DFT results

1. Ge•(Si₂Ge) dangling bond near the relaxed Si0.75Ge0.25(001)/SiO2 boundary, 0.9 Å into the Si0.75Ge0.25 from interface 1, total charge 0, reaction: Ge• + HCl → Ge-Cl + H: r2SCAN meta-GGA (remark: one path at one site in one model; the released atom ends up bonded, not free; an end point may not be fully relaxed; more than one step, with one saddle converged; the path dips below its end; the products have a lower arrangement; not checked against measurements) Ea,rev 0.48 eV
2. As_2O≡Ga• near Al2O3 on cation-terminated In0.5Ga0.5As(001), 0.5 Å into the In0.5Ga0.5As from interface 2, the lower cation-terminated (001) face of In0.5Ga0.5As against Al2O3, total charge 0, reaction: among the atoms of Ga-H + H′2, a step that breaks In-H and H-H and forms Ga-H, In-O and H-H: HISS (remark: one path at one site in one model; a more direct path may be much lower; not checked against measurements) Ea,rev 0.88 eV